[PBEsol] Fe₂Rh₂Ca₂AsP₃ in C2, monoclinic: atomic volume = 15.3 Å3/atom
[PBEsol] V₂MnCa₂O₈ in C2/m, monoclinic: atomic volume = 11.5 Å3/atom
[PET-OMat-S (machine-learned potential)] Rh₂SrBa₃H₁₀ in Pmm2, orthorhombic: atomic volume = 15.9 Å3/atom
[GFN1-xTB (tight binding)] ordered In₀.₅Ga₀.₅As in Cmmm, orthorhombic: atomic volume = 26.6 Å3/atom
[PET-OMat-S (machine-learned potential)] InAg₆Ni₃Sb in Cm, monoclinic: atomic volume = 16.6 Å3/atom
[r2SCAN+D3(BJ)-ATM] Ti2Pt2S6TeSe in P1: atomic volume = 20.5 Å3/atom
[r2SCAN] Pt₈Sb in I4/mmm, tetragonal: atomic volume = 15.8 Å3/atom
[PET-OMat-S (machine-learned potential)] Al₃IrRu₂Sc₃ in P6̄2m, hexagonal: atomic volume = 17.2 Å3/atom